Task: estimate the r2SCAN+U result for Ba6O8U [Fm-3m].
Answer: plasma frequency 0.98 eV, rms Fermi velocity 2.35 ×10⁵ m/s, resistivity times mean free path 129 ×10⁻¹⁶ Ω m² and spin polarisation of current 78 %

Task: estimate the r2SCAN+rVV10 result for FeRb2Te2 [Ibam].
Answer: mean Bader basin volume (Rb) 31.0 Å³, mean Bader basin volume (Fe) 15.6 Å³ and mean Bader basin volume (Te) 54.4 Å³

Q: What does r2SCAN meta-GGA give for AuIn3Sr [I4mm]?
A: The energy of formation is -0.56 eV/atom.

Task: estimate the r2SCAN meta-GGA result for AsKNa2O4 [Pmn21].
Answer: hole mass (along a) 8.9 m_e, hole mass (along c) 14 m_e and hole mass (along b) 15 m_e

Task: estimate the r2SCAN+rVV10 result for C8H8Cl2N4Zn [Ccce].
Answer: calculated band gap 2.49 eV

Q: What does r2SCAN meta-GGA give for EuY3 [Imm2]?
A: The resistivity times mean free path along worst axis is 353 ×10⁻¹⁶ Ω m².

Task: estimate the r2SCAN+rVV10 shifted to the HSE06 gap result for NaLiCu2I4 [I-42m].
Answer: onset of direct absorption at 1 per μm 3.46 eV, calculated onset above band gap 0.03 eV, onset of direct absorption at 10 per μm 4.36 eV, direct absorption at 589 nm 0.00 per μm and efficiency of an ideal solar cell 0.5 μm thick by direct absorption 1.4 %

Q: What does r2SCAN meta-GGA give for AlLaSc2 [P4/mmm]?
A: The log moment slope with log volume is 1.93 and the hydrostatic bulk modulus is 49.1 GPa.